We ran rev-vdW-DF2 with spin-orbit coupling on a van der Waals stack of 4 MoS2 monolayers arranged as AbA/BcB/AbA/BcB (sites labeled bottom to top, uppercase for anions, carriers induced equally by top and bottom gates, Fermi-Dirac occupations at 300 K, frozen geometry, potential in the vacuum above minus that below, each extrapolated to midway between the highest and lowest atoms) (remark: the same calculation in r2SCAN+rVV10 missed its lab check) and found that its potential step at a hole density of 3×10¹³ cm⁻² is -60.9 mV, its potential step at a hole density of 1×10¹³ cm⁻² is -68.3 mV, its potential step at a hole density of 0.3×10¹³ cm⁻² is -65.6 mV, its Δφ at zero carrier concentration is -62.9 mV, its electrostatic potential difference across the stack at an electron concentration of 0.3×10¹³ cm⁻² is -63.3 mV and its electrostatic potential difference across the stack at an electron concentration of 1×10¹³ cm⁻² is -58.1 mV. When an O atom (bonded to 4 Zn; 3.58 Å from the defect) at an O vacancy (charge 0; the missing O was bonded to 1 In and 3 Zn; nearest metals Zn at 1.7 Å, In at 1.9 Å, Zn at 2.1 Å, Zn at 2.4 Å and Zn at 3.2 Å) in amorphous In-Zn oxide (In:Zn = 1:3) is calculated with HSE06 on r²SCAN geometries (remark: such values missed their lab check; a learned potential made the glass; it may ionize in a larger cell), the ¹⁷O quadrupolar coupling constant C_Q is 4.09 MHz. When the gas-phase dissociative electron attachment e⁻ + Hdmpd → CH3C(CH)CH3⁻ + CH3CCH2 (parent molecule: 2,4-dimethyl-1,3-pentadiene) is calculated with CCSD(T)//ωB97X-D3(BJ) (remark: not checked against measurements), the minimum energy thermochemically required for the reaction at 0 K is 3.98 eV. We ran CCSD(T)//ωB97X-D3(BJ) on gaseous Ir(CO)(N2) (name: carbonyl(dinitrogen)iridium) (remark: not checked against measurements; includes a large, rough spin-orbit shift) and found that its VEA is 1.31 eV, its adiabatic electron affinity (AEA) is 1.64 eV and its anion vertical detachment energy is 2.10 eV. We ran r²SCAN with semicore states on an O atom (bonded to 2 In and 1 Ga at 1.93 to 2.21 Å) in a-InGaZnO4 (cooling rate 3 K/ps) (sample 2, generated by quenching, no defect introduced) (remark: such values missed their lab check; a learned potential made the glass) and found that its ¹⁷O quadrupolar coupling constant C_Q is 4.73 MHz. We ran rev-vdW-DF2 on the reaction CH2NC* → CH2* + CN* on N-terminated ε-TaN(10-11) (remark: this method missed its lab check) and found that its energy barrier for the surface reaction from the adsorbed initial state is 0.96 eV. When a silicon vacancy defect paired with a zirconium-on-silicon substitution in α-quartz O2Si [No. 154] (charge -1, spin 1/2, about C1 symmetry, nucleus: O with 1 Si at 1.59 Å and 1 Zr at 2.10 Å, part of the defect, 2.66 Å from the atom with the most spin) is calculated with HSE, the local p-channel spin population (PAW-sphere projection) is 0.022 electrons. We ran r²SCAN+rVV10 on polar orthorhombic (space group No. 29) HfO2 co-substituted with Al (12.5% of cation sites) and Si (6.25% of cation sites) plus compensating O-site vacancies (3.12% of O sites) (fully relaxed Hf26Al4Si2O62 supercell, one special quasi-random structure) and found that its Z*(Al), mean is 3.31 e, its Z*(Hf), mean is 5.06 e, its Z*(Si), mean is 3.86 e and its Z*(O), mean is -2.46 e. We ran PBEsol + non-self-consistent spin-orbit coupling on rescaled r²SCAN geometries on a freestanding 1.1-nm-thick (111)-oriented thin film of Rh [No. 225] (5-monolayer film, J ∥ [10-1], 300 K) (remark: not checked against measurements; functionals differ widely on its moments) and found that its ballistic conductance per width G/W at -0.2 eV relative to the Fermi level is 27.6 G₀/nm, its ballistic conductance per width G/W at -0.1 eV relative to the Fermi level is 26.5 G₀/nm, its ballistic conductance per width G/W at +0.1 eV relative to the Fermi level is 25.4 G₀/nm and its ballistic conductance per width G/W at +0.2 eV relative to the Fermi level is 24.9 G₀/nm. When gaseous OCH2CF3⁺ (singlet, rearranged, cation of: 2,2,2-trifluoroethoxyl radical) is calculated with ωB97X-D3(BJ), the shortest carbon–oxygen distance is 1.239 Å, the shortest carbon–hydrogen distance is 1.093 Å, the C–C interatomic distance is 2.433 Å and the shortest carbon–fluorine distance is 1.289 Å. When substitutional Zn on the Cu site at the maximum of the generalized stacking fault energy (GSFE) curve for 1/2[1-10] slip on the (110) plane in Cu [No. 225] is calculated with PBEsol on r²SCAN geometries (remark: not checked against measurements), the ΔE_seg (site adjacent to the fault plane, nearest position, negative = segregation favored) is -0.062 eV. When the gas-phase dissociative ionization e⁻ + PCl2(NHMe) → PCl2⁺ + NHMe + 2 e⁻ is calculated with r²SCAN-D4//ωB97X-D3(BJ) (remark: not checked against measurements), the minimum energy thermochemically required for the reaction at 0 K is 11.72 eV. We ran r²SCAN-D4//ωB97X-D3(BJ) on the entrance-channel complex for gas-phase formation of Ir(SiCl3)(CO)3 from IrCl(CO)3 and SiCl2 by insertion (spin multiplicity 1) (remark: not checked against measurements) and found that its enthalpy relative to the separated reactants at 298 K is -109.2 kJ/mol. We ran RPBE//r²SCAN+rVV10 on the reaction Sn* + MoF6(g) → [1 Mo in Sn's place, with 2 F adsorbed]* + SnF4(g) at a top Sn atom (originally bonded to 5 O) on bare rutile SnO2(110) (1.29 nm² cell) (remark: not checked against measurements; sensitive to the slab's thickness) and found that its energy change of the conversion reaction is -0.23 eV. When the reaction Ru(EtCp)2 → C14H17Ru* + H* (by C-H scission; Ru(EtCp)2 = bis(ethylcyclopentadienyl)ruthenium) at a full inhibitor layer of pivalic acid (bound by tBuCOOH → C5H9O2* + ½ H2; 3.8 per nm²) on bare Ru(0001) (1.57 nm² cell) is calculated with r²SCAN+rVV10 (remark: an unconfirmed saddle; the inhibitors move aside, over an unknown barrier), the q_Bader of the reacting Ru atom at the transition state is 0.12 e, the q_Bader of the reacting C atom at the transition state is -0.17 e and the q_Bader of the reacting H atom at the transition state is -0.09 e. We ran HSE on wurtzite AlN with Be on 25% of the cation sites and Sn on 25% of the cation sites (stress-free, one quasi-random Al24Be12Sn12N48 cell) (remark: the same calculation in r2SCAN+rVV10 missed its lab check) and found that its high-frequency relative permittivity ε_∞ perpendicular to c is 4.89 and its electronic contribution-only relative permittivity ε_∞,33, 3 ∥ c is 5.07. When the gas-phase dissociation InH(NH3) → In(NH3) + H is calculated with ωB97M-V//ωB97X-D3(BJ) (remark: not checked against measurements), the 0 K bond dissociation energy is 2.60 eV. When regular network Si-O bond near the interface of a-SiO2 with an a-La2O3 overlayer (2.7 Å into the amorphous SiO2 from interface 1, total charge 0, reaction: Si-O + a free H atom → Si• + H-O) is calculated with r²SCAN+rVV10 + transition-state theory with a kT/h prefactor (remark: one path at one site in one model; an end point may not be fully relaxed; may include a change elsewhere in the stack; more than one step, with one saddle converged; not checked against measurements), the log10 k_r (s⁻¹, ZPE-corrected, T = 125 °C) is 9.7 and the log10 k_r (s⁻¹, ZPE-corrected, T = 400 °C) is 11.3. When the initial uptake of tetrakis(dimethylamido)hafnium after the inhibitor (dimethylamino)trimethylsilane (100 Pa; a full layer wherever it stays) on clean W(110) surface versus an a-TiO2 surface with 4.1 OH groups per nm² (precursor supplied at 10 Pa) is calculated with transition-state theory on optB88-vdW//r²SCAN+rVV10 (no better than guessing on published processes) (remark: r2SCAN+rVV10 missed its lab check on sticking probabilities; first steps on ideal surfaces, not a film's selectivity; one patch of a glass that a learned potential made; this approach missed its lab check on selectivity; uptake on TiO2 is rough; uptake on W(110) may be too high), the base-10 logarithm of the uptake rate on W(110) relative to TiO2 at 150 °C is 7.1, the base-10 logarithm of the uptake rate on W(110) relative to TiO2 at 250 °C is 5.6 and the base-10 logarithm of the uptake rate on W(110) relative to TiO2 at 350 °C is 4.6. We ran ωB97M-V//r²SCAN+rVV10 on SiCl4 on GaN(0001), top Ga atoms three-quarters OH-terminated and one-quarter H2O-terminated (coverage 0.95 per nm², reacted: split into SiOCl3 (with O from the surface, unbound) and Cl (on Ga), 1 Si-Cl bond opened) (remark: not checked against measurements; the slab has an unscreened polarization field; the surface is metastable, as it has a lower form; other products may be lower) and found that its E_ads for reactive adsorption from the gas phase (negative if exothermic) is -1.62 eV. We ran HSE06 on r²SCAN geometries on a Zn atom (bonded to 4 O; 3.76 Å from the defect) (the higher in coupling of 2 such) at an O vacancy (charge 0; the missing O was bonded to 1 In, 1 Ga and 2 Zn; nearest metals Ga at 1.7 Å, Zn at 1.7 Å, Zn at 1.9 Å, In at 2.8 Å and Ga at 3.5 Å) in amorphous In-Ga-Zn oxide (In:Ga:Zn = 1:3:6) (remark: such values missed their lab check; a learned potential made the glass) and found that its QCC C_Q for Zn-67 is 18.4 MHz. We ran CCSD(T)//ωB97X-D3(BJ) on dissociative ionization of gaseous CF3CO by electron impact to give rearranged CF3C⁺, neutral O and 2 outgoing electrons (parent molecule: trifluoroacetyl radical) (remark: not checked against measurements) and found that its minimum energy thermochemically required for the reaction at 0 K is 16.51 eV. We ran PBE0-D3(BJ) on gaseous RuO (remark: spin-orbit coupling is treated only roughly) and found that its d(Ru-O), centre to ligand is 1.693 Å, its q_IAO of the central Ru is 0.60 e and its QTAIM charge on the central Ru is 0.71 e. When substitutional defect N_Se in an unsupported InSe sheet one monolayer thick is calculated with r²SCAN+rVV10 + SOC (remark: such values missed their lab check), the (+/0) level relative to the valence band maximum is -0.26 eV, the donor ionization energy (+/0) is 2.31 eV, the charge-state transition energy E(+1/0) on the absolute vacuum scale is -6.50 eV, the acceptor ionization energy (0/-) is 1.15 eV, the (0/-) level's depth below the conduction band minimum is 0.90 eV and the charge-state transition energy E(0/-1) on the absolute vacuum scale is -5.09 eV. We ran HSE06 ΔSCF on r²SCAN+rVV10 geometries on an N atom (bonded to 2 H and C, and to Si of the surface) of intact adsorbed aniline on bare (0001) face of beta-Si3N4 (coverage 0.67 × 10¹⁴ cm⁻²) (remark: not checked against measurements; the surface is metastable, as it has a lower form) and found that its ΔBE(N 1s) vs. N bonded to 2 H and C in C6H5NH2(g) is 2.09 eV. We ran RPBE//rev-vdW-DF2 on H* on Mo(110) with 1.7 pre-adsorbed C6H6* per nm² (surface cell area 1.75 nm²) (remark: the same calculation in rev-vdW-DF2 missed its lab check on clean surfaces; the clean surface's cell may differ in width) and found that its weakening of adsorption relative to the clean surface (positive if weaker) is 0.08 eV. When the reaction [C5H7O2]* + Ru(tmm)(CO)3 → [C5H7O2]Ru(tmm)(CO)2* + CO (Ru(tmm)(CO)3 = tricarbonyl(trimethylenemethane)ruthenium) at a full inhibitor layer of acetylacetone (enol) (bound by Hacac → C5H7O2* + ½ H2; 3.4 per nm²), less one molecule per cell, on clean TiN(100) (1.78 nm² supercell) is calculated with optB88-vdW//r²SCAN+rVV10 (remark: not checked against measurements; a structure isn't fully relaxed; from a constrained structure, not a true saddle), the TS energy relative to separated reactants is 1.85 eV. When polar orthorhombic (Pca21) HfO2 ((101) film at -2% biaxial strain, uniform polarization reversal with oxygen crossing the cation planes, through Pbcm) is calculated with GGA-PBEsol (remark: not checked against measurements), the ferroelectric switching barrier is 149.1 meV per formula unit and the half the switched polarization along c is 66.5 μC/cm2. We ran r²SCAN on an O atom (bonded to 1 In and 2 Ga; 3.26 Å from the defect) at interstitial H (charge +1; as a hydroxyl; nearest metals Ga at 2.5 Å, Ga at 2.6 Å, In at 2.7 Å, Ga at 2.7 Å and In at 2.9 Å) in amorphous ternary oxide containing indium and gallium in a mole ratio of 1 to 2 (remark: not checked against measurements; a learned potential made the glass; includes a lasting rearrangement of the glass; without the cell's charged background, about 0.2 eV higher per unit of positive charge; with the core hole its sign may differ) and found that its initial-state ΔBE(O 1s) vs. the O mean in the defect-free film is 0.22 eV and its defect-induced initial-state shift in the O 1s binding energy of the same atom is 0.31 eV. We ran LAK on r²SCAN geometries on an O atom (bonded to 3 In and 1 Zn; 3.91 Å from the defect) at interstitial H (charge -1; as H on metal; nearest metals Zn at 1.8 Å, In at 1.8 Å, Ga at 2.3 Å, Zn at 2.6 Å and In at 3.5 Å) in amorphous oxide with a metal composition of In:Ga:Zn = 3:1:2 (remark: such values missed their lab check; a learned potential made the glass; usually not the lowest form at this charge) and found that its ¹⁷O quadrupolar coupling constant C_Q is 2.69 MHz. We ran HSE on an iron interstitial paired with a substitutional zinc atom in c-Si (spin state with total moment 4 μB for defect charge 0 and 3 μB for defect charge -1) (remark: the carrier changes its orbital on the way; from an extrapolated curve; such barriers missed their lab check, and real ones can be far lower) and found that its classical e⁻ capture barrier (CCD curve crossing, q_initial = 0) is 0.20 eV and its hole capture barrier E_b (classical, CCD, initial charge state q = -1) is 2.22 eV. We ran r²SCAN+rVV10 on the monoclinic P21/c phase of HfO2 with 3.12 cat.% Si and an uncompensated O-vacancy site fraction of 1.56% (fully relaxed Hf31SiO63 supercell, one special quasi-random structure) (remark: not checked against measurements) and found that its bulk modulus (Voigt–Reuss–Hill average) is 197 GPa and its modulus of rigidity (Hill average) is 96 GPa.